Calculated properties

Formula; Symmetry; System; Functional; Remark; Result
one O atom on free-standing monolayer h-BN with a four-atom hole (one N and its three neighbours) whose 6 rim atoms are replaced by O; -; at the transition state for passing through; r²SCAN+rVV10; "the top is that of leaving the landing site, not of the opening itself; changing places with one of the sheet's atoms may be far easier"; highest harmonic normal-mode frequency of the guest with all host atoms fixed 110 cm-1
bare (110)-oriented copper surface; -; "C atom (in C2H5Zn; bonded to 2 H, C and Zn) of the adsorbed product of the step ZnEt2 → ZnEt* + Et*, surface concentration Γ = 0.93 nm⁻²"; RPBE ΔSCF on r²SCAN+rVV10 geometries; "not checked against measurements; the product may have lower forms"; core-level C 1s binding-energy shift (relative to C bonded to 2 H, C and Zn in gaseous ZnEt2, after adding the adsorbate-free surface's work function) -2.08 eV
bare CoSi2(111), ending in a Si-Co-Si trilayer; -; ordered monolayer of the amine C10H6F17N (R-NH2 → RNH2*, R = 1H,1H,2H,2H-perfluorodecyl), surface density 2.34 molecules per nm², 2 in each cell; r²SCAN+rVV10 on rev-vdW-DF2 geometries; "this kind of calculation missed its lab check; such changes were mostly too negative"; overlayer-induced change in work function ΔW -1.60 eV
one F atom replacing one O atom in amorphous In-Zn oxide (In:Zn atomic ratio 5:1); -; on O site, pre-defect bond distances to Zn/In/In = 1.90/2.09/2.22 Å; r2SCAN meta-GGA; "a learned potential made the glass; not checked against measurements; one site in one model"; Fermi level, counted upwards from the conduction band minimum, at which the ion takes two electrons and parts into a neutral O vacancy and a distant ion (charge +1) 1.87 eV
TiB2; #191; point defect Fe_B, element-rich limits at μ_i = μ_i(pure element) or where a vacancy formation energy reaches zero, other compounds neglected; PBEsol on r²SCAN geometries; "not checked against measurements; may not be converged with the cell's size"; "solution energy of Fe under Ti-rich conditions, relative to bulk Fe 3.17 eV; solution energy of Fe under B-rich conditions, relative to bulk Fe 4.87 eV"
gas-phase oxidative addition Mo(EtCp)2 + H2 → MoH2(EtCp)2; -; -; transition-state theory with Eckart tunneling on ωB97M-V//ωB97X-D3(BJ); "this method missed its lab check on rates; needs a change of spin, so may be far slower; may be far slower at low pressure; a path in another spin may be far faster"; "log₁₀ k_∞ at 100 °C (triplet PES, k_∞ in cm³ molec⁻¹ s⁻¹) -22.3; log₁₀ k_∞ at 200 °C (triplet PES, k_∞ in cm³ molec⁻¹ s⁻¹) -19.9; log₁₀ k_∞ at 300 °C (triplet PES, k_∞ in cm³ molec⁻¹ s⁻¹) -18.4; log₁₀ k_∞ at 400 °C (triplet PES, k_∞ in cm³ molec⁻¹ s⁻¹) -17.3"
GaN; #216; pure shear stress on the (111) plane in the [11-2] direction; HSE06 on r²SCAN geometries; on a coarse k-mesh that may miss the band edges; band gap at the r2SCAN maximum stress 1.93 eV
reaction Al(C2H5)(EtCp)* → Al(EtCp)* + C2H5* on Al/Ir-terminated IrAl(110); -; -; harmonic transition-state theory on RPBE//rev-vdW-DF2; "an adsorbate's ring lies on the surface, and has nearly left its metal; a much lower path may exist; no saddle was found on the path"; "log10(k_f/s⁻¹) at 200 °C 5.4; log10(k_f/s⁻¹) at 300 °C 7.0; log10(k_f/s⁻¹) at 400 °C 8.2"
monoclinic HfO2; #14; Ti_Hf–Ba_Hf complex, charge -1, spin 1/2, about C1 symmetry, nucleus: Hf with 7 O at 1.98 to 2.31 Å, 2.23 Å from the atom with the most spin; DD-PBE0 on HSE06 geometries; this charge is never the stable one; atomic spin population (Voronoi partitioning) -0.012 electrons
Sc2O3 (amorphous); -; one Kr atom; PBE0-D3(BJ) on r²SCAN+rVV10 geometries; "not checked against measurements; a learned potential made the glass"; E_sol (most stable site, vs. free gas, < 0 if bound, median of 5 cells) 2.53 eV
rutile SnO2; P42/mnm; Hg on Sn's site, charge 0, spin 1, about D2h symmetry, nucleus: Sn with 6 O at 2.05 to 2.07 Å, 3.75 Å from the atom with the most spin, mean of 4 alike; HSE06 hybrid DFT; the isotropic part lacks core polarization; "A(¹¹⁹Sn) principal value (smallest in magnitude) 50.1 MHz; ¹¹⁹Sn hyperfine A-tensor eigenvalue with the second-largest absolute value 54.4 MHz; principal ¹¹⁹Sn hyperfine coupling constant of largest magnitude 55.3 MHz"
bare (111)-oriented platinum surface; -; "Cl atom (in Cl4W; bonded to W, and to Pt of the surface) of the adsorbed product of the step WCl5 → WCl4* + Cl*, surface concentration Γ = 0.94 nm⁻²"; RPBE ΔSCF on r²SCAN+rVV10 geometries; "its lab check passed, but had no case like this; the program warned about the relaxation's electronic state; the product may have lower forms"; binding energy of the Cl 2p3/2 photoemission line (zero at the Fermi level, calibrated using one measured line) 197.88 eV
interstitial O near the interface of amorphous HfO2 on amorphous In3GaZn2O8; -; 4.3 Å into the amorphous In3GaZn2O8 from interface 2, bonded to 2 In + 2 Zn at charge +2, bonded to 3 In + 1 Zn at charge -2; HSE06 hybrid DFT; "one site in one model; the glass itself may hold the carrier; includes a wider rearrangement of the stack; the defect moves or rebonds away from this site; not converged with the cell's size; this method missed its lab check"; "(+1/-2) charge transition level above the VBM of amorphous In3GaZn2O8 1.35 eV; thermodynamic transition level (+1/-2), energy below the conduction band minimum of amorphous In3GaZn2O8 0.91 eV; (+1/-2) charge transition level above the VBM of amorphous HfO2 1.49 eV; thermodynamic transition level (+1/-2), energy below the conduction band minimum of amorphous HfO2 4.07 eV"
alpha-cristobalite SiO2 (101) surface carrying 4.9 × 10¹⁴ single silanols/cm²; -; "band of the Si-O stretch of O bonded to Mo and Si (mixed with the Mo-O stretch of O bonded to Mo and Si; one mode per cell) at the reacting site before the step O-MoCl3(OH)* + H2O → O-MoCl2(OH)2* + HCl (earlier: MoCl5 binds at O-H and loses Cl as HCl, then H2O replaces the grafted group's Cl with OH, releasing HCl), lateral cell size 1.6 nm²"; DFT (PBEsol); -; ⟨d⟩ of the stretching bonds 1.673 angstrom
CH3CHI adsorbed on Ru(0001) precovered with 1.3 hfac per nm²; -; 1.59 nm² cell, hfac: hexafluoroacetylacetonate; optB88-vdW//rev-vdW-DF2; the same calculation in rev-vdW-DF2 missed its lab check on clean surfaces; energy of formation from CH4(g), HI(g) and H2(g) -0.11 eV
cubic Y2O3; #206; point defect Sb_Y, 6-fold O-coordinated Y site, mean distance 2.28 Å, total magnetic moment 1 μB for q = -3 and 0 μB for q = -4; HISS; "it has rearranged away from the named sites; one charge is never the lowest (negative U); the same atoms are lower as another defect; such values missed their lab check"; "Franck–Condon relaxation energy in charge state -3 after a vertical transition from charge state -4 1.05 eV; dimensionless Huang–Rhys coupling constant S for the defect relaxing in charge state -3 from its charge -4 geometry 34; effective mode energy in charge state -3, one-dimensional -3/-4 configuration coordinate 25 meV; Franck–Condon relaxation energy in charge state -4 after a vertical transition from charge state -3 1.11 eV; dimensionless Huang–Rhys coupling constant S for the defect relaxing in charge state -4 from its charge -3 geometry 33; effective mode energy in charge state -4, one-dimensional -3/-4 configuration coordinate 28 meV"
HfSiO4; I41/amd; P on Si's site next to a vacancy of Hf, charge 0, spin 1/2, about C1 symmetry, nucleus: O with 1 Si at 1.63 Å and 2 Hf at 2.10 to 2.33 Å, 2.76 Å from the atom with the most spin; PBEsol on HSE06 geometries; this charge is never the stable one; "¹⁷O Fermi contact term -4.46 MHz; ¹⁷O dipolar hyperfine coupling T (A∥ = a_iso + 2T) -8.28 MHz; atomic spin population (Voronoi partitioning) 0.050 electrons"
short-circuited TiN(111)/Al0.67Sc0.33N(0001)/TiN(111) capacitor with a wurtzite film and Ti-terminated electrodes; -; 8 cation planes thick, ordered alloy with zigzag chains of the rarer cation, rock-salt TiN strained to fit the film, abrupt single-domain model, with Hf in place of all the outermost cations at its top interface, at the top electrode; PBEsol on r²SCAN+rVV10 geometries; "the same calculation in r2SCAN+rVV10 missed its lab check; the electrode is strained by up to 5.6%; includes any change in the interface's bonding"; ferroelectric modulation of the electron barrier height (polarisation away from minus towards the electrode) -0.13 eV
beta-Ga2O3; -; point defect Hg_Ga, charge +1, spin 1, on the Ga site with 6 O at a mean 2.00 Å, about Cs symmetry, nucleus: O with 2 Ga at 1.86 to 1.97 Å and 1 Hg at 2.15 Å, 2.15 Å from the atom with the most spin, mean of 2 alike; HSE06 hybrid DFT; -; "¹⁷O Fermi contact term -23.0 MHz; ¹⁷O dipolar hyperfine coupling T (A∥ = a_iso + 2T) -27.7 MHz; electric quadrupole interaction constant eQV_zz/h of O-17 7.72 MHz; asymmetry parameter η 0.88; atomic spin population (Voronoi partitioning) 0.328 electrons; N_s↑ − N_s↓ in the atom's PAW sphere 0.008 electrons"
H/Si(110) (H-capped everywhere but the reacting site); -; band of the rock of SiH3 bonded to Si (2 modes per cell) at the reacting site after the step Si2H6(g) → Si2H5* + H* (at two bonded surface atoms (bare Si and bare Ge)), lateral cell size 1.3 nm²; DFT (PBEsol); "not checked against measurements; the product may have lower forms; rough, from few k-points"; integrated IR absorption intensity per cell, summed over both in-plane polarisations 47 km/mol
amorphous phase of In-Ga-Zn-O with 4:2:3 cation stoichiometry; -; "O atom (of a hydroxyl; neighbours In at 2.15 Å (which has 5 O), In at 2.34 Å (6 O), In at 2.52 Å (5 O); H at 0.978 Å; 0.98 Å from the defect) at interstitial H (charge +1; as a hydroxyl; nearest metals In at 2.6 Å, In at 2.7 Å, In at 2.8 Å, In at 2.9 Å and Ga at 3.1 Å)"; r²SCAN with a full core hole; "such values missed their lab check; a learned potential made the glass"; "ΔE_onset (O K-edge XAS, relative to the same atom without the defect) 2.27 eV; O K-edge absorption centroid shift relative to the same atom without the defect 0.76 eV"
bare Ir(111); -; "C atom (in C7H9; bonded to 3 H and C) of the adsorbed product of the step Ru(EtCp)2 → Ru(EtCp)* + EtCp*, coverage 0.98 per nm²"; r²SCAN+rVV10; the product may have lower forms; "min. C-H bond distance 1.09 angstrom; max. C-H bond distance 1.10 angstrom; d_C-C 1.52 angstrom; z coordinate relative to the highest non-hydrogen atom of the slab without adsorbate 3.4 angstrom"
gas-phase ligand-exchange reaction YCl3 + SiH2I2 → YCl2I + SiH2ClI; -; -; ωB97M-V//ωB97X-D3(BJ); -; "transmission coefficient κ (Eckart tunneling, highest TS, 100 °C) 1; transmission coefficient κ (Eckart tunneling, highest TS, 200 °C) 1; transmission coefficient κ (Eckart tunneling, highest TS, 300 °C) 1; transmission coefficient κ (Eckart tunneling, highest TS, 400 °C) 1"
amorphous gallium-zinc oxide (1:2 Ga:Zn); -; "Ga atom (neighbours O at 1.83, 1.83, 1.85 and 1.89 Å; nearest metal Zn at 3.02 Å), quenched, defect-free, sample ID 5"; HSE06 ΔSCF on r²SCAN geometries; "not checked against measurements; a learned potential made the glass"; Ga 2p binding energy relative to the average for gallium in the defect-free film -0.34 eV